Computed values

[r2SCAN+rVV10] Li2SiTeO6 (C2): ΔE_f = -2.1 eV/atom
[r2SCAN] YNi3B (Pm-3m): net magnetic moment μ = 0.0 μB/atom
[r2SCAN+rVV10 fit to orders] ordered Cs0.5Li0.5MnAs (#99), transition: Néel: Curie-Weiss temperature from energy mapping = -2058 K
[PBEsol+DMFT at 600 K with a fixed double counting] Ca6Ni23 (Fm-3m), double counting: fixed, kelvin: 600: magnetic-ion contribution to the states at the poorer edge of the DMFT gap (0 if there is no gap or a wide band sets it) = 0.0 %
[HSE06] NiMnO(PO4) (#15): maximum on-site magnetic moment = 3.36 Bohr magnetons, saturation magnetization = 0.27 T, energy of the lowest non-ferromagnetic order relative to the ferromagnetic state = -9 meV per magnetic atom
[DFT (HSE06)] Co3F8 (#65): HSE06 starting-point band gap for G0W0 = 2.06 eV
[r2SCAN+rVV10] BaFe2Te3 (Pm): net magnetic moment μ = 0.0 μB/atom
[r2SCAN] UBeAl (#12), without spin polarization: volume per atom = 16 Å³ per atom